At the PBE0-D3(BJ)//ωB97X-D3(BJ) level, gaseous InH2(SMe) (name: dihydrido(methanethiolato)indium) (remark: not checked against measurements) shows a vertical ionization energy of 8.88 eV, an adiabatic ionization energy of 8.38 eV, a vertical electron affinity of 0.20 eV, an adiabatic electron affinity of 0.75 eV and an anion vertical detachment energy of 1.50 eV.
According to r²SCAN-D4//ωB97X-D3(BJ), gaseous RhCp(C2H4) (name: (cyclopentadienyl)(ethylene)rhodium) (remark: not checked against measurements) has a vertical ionization energy of 6.81 eV, an adiabatic ionization energy of 6.57 eV, a vertical electron affinity of 0.66 eV, an adiabatic electron affinity of 1.06 eV and an anion vertical detachment energy of 1.39 eV.
At the CCSD(T)//ωB97X-D3(BJ) level, gaseous AsHMe (name: hydrido(methyl)arsenic) (remark: not checked against measurements) shows a vertical ionization energy of 8.57 eV, a vertical electron affinity of 0.86 eV, an adiabatic electron affinity of 0.93 eV and an anion vertical detachment energy of 0.93 eV.
According to r²SCAN-D4//ωB97X-D3(BJ), gaseous AgF2 (name: silver difluoride) has a vertical ionization energy of 11.90 eV.